crystal  system  theory  remark  lowest segregation energy E_seg,min with respect to the most stable solute site in bulk Cu (negative if bound) [eV]
N solute at the Σ13(320)[001] symmetric tilt grain boundary of fcc Cu  1.45 solute atoms per nm²  RPBE  the same calculation in r2SCAN missed its lab check  -0.60